DFT results

[r²SCAN] LaMg3Pd2 (P6/mmm): field gradient Vzz (La) = 12.4 ×10²¹ V/m², field gradient's asymmetry (La) = 0.00, quadrupole coupling size (La) = 61.9 MHz, highest NQR line (La) = 13.3 MHz, field gradient Vzz (Mg) = 1.72 ×10²¹ V/m², field gradient's asymmetry (Mg) = 0.30
[r²SCAN+rVV10] V2CTe2 (R-3m, #166): field gradient Vzz (V) = 0.59 ×10²¹ V/m², field gradient's asymmetry (V) = 0.00, quadrupole coupling size (V) = 0.740 MHz, highest NQR line (V) = 0.159 MHz, field gradient Vzz (C) = 0.29 ×10²¹ V/m², field gradient's asymmetry (C) = 0.00
[r²SCAN] LaRh6SiSb3 (P-6m2, #187): field gradient Vzz (Sb) = 11.1 ×10²¹ V/m², field gradient's asymmetry (Sb) = 0.42, quadrupole coupling size (Sb) = 145 MHz, highest NQR line (Sb) = 42.1 MHz
[r²SCAN] Ca2Ni3 (Cmce, #64): field gradient Vzz (Ca) = -2.31 ×10²¹ V/m², field gradient's asymmetry (Ca) = 0.64, quadrupole coupling size (Ca) = 2.28 MHz, highest NQR line (Ca) = 0.467 MHz